DFT results

## AlTi2Si2Ge (No. 5)
PBE results
calculated electronic band gap: 0.00 eV

## V2O2ClBr (No. 25)
PBE+D3(BJ) results
calculated electronic band gap: 0.00 eV